First-principles data

heterobilayer of SnSSe over SnSe2, stacked AbC BaC, with atomic planes Se, Sn, S from the bottom up in the upper layer, sites lettered from the bottom, anions in capitals, strained to a common lattice / HSE06 on r2SCAN+rVV10 geometries (remark: not checked against measurements) / computed energy gap: 1.3 eV
antipolar orthorhombic Pbca Hf0.5Zr0.5O2 with a zinc cation fraction of 3.12% and a compensating oxygen-vacancy concentration of 1.56% of O sites, clamped to the polar phase's (001) plane at 0% biaxial strain, in its own lowest orientation, one quasi-random Zr16Hf15ZnO63 cell / DFT (LDA) (remark: not checked against measurements) / computed energy gap (counting any defect levels): 3.6 eV
a bilayer of GaSe-type GaInS2 (S-Ga-In-S from the bottom) on GaSe in AbbA BaaB stacking, sites lettered from the bottom, anions in capitals, strained to a common lattice / HSE06 on r2SCAN+rVV10 geometries (remark: not checked against measurements) / computed energy gap: 2.3 eV
antipolar ZrO2, orthorhombic, SG 61 (Pbca), clamped to the polar phase's (101) plane at -3% biaxial strain, in its own lowest orientation / DFT-PBEsol (remark: not checked against measurements) / computed energy gap: 3.8 eV
wurtzite ZnS with Cd on 16.7% of the cation sites, stress-free, one quasi-random Zn40Cd8S48 cell, lowest unconstrained path found for polarization reversal in 48 formula units / HSE06 on r2SCAN+rVV10 geometries / computed energy gap (at the transition state): 3.2 eV
polar orthorhombic (Pca21) HfO2 with Ca on 6.25% of the cation sites and W on 6.25% of the cation sites, stress-free, one quasi-random Hf28Ca2W2O64 cell, uniform polarization reversal with oxygen crossing the cation planes, through Pbcm / HSE06 on r2SCAN+rVV10 geometries / computed energy gap (at the transition state): 3.8 eV
polar Pca2₁ phase of Hf0.5Zr0.5O2 doped with N on 3.12% of anion sites and compensated by vacancies on 1.56% of O sites, (111) film at 0% biaxial strain, one quasi-random Hf16Zr16O61N2 cell / HSE06 on r2SCAN+rVV10 geometries (remark: not checked against measurements) / computed energy gap (counting any defect levels): 4.6 eV
rutile TiO2 with 4 Ti replaced by V, plus 1 Ti vacancy, per 12 formula units, lowest arrangement found, stress-free, space group P1 / HSE06 on r2SCAN+rVV10 geometries (remark: not checked against measurements) / computed energy gap: 3.0 eV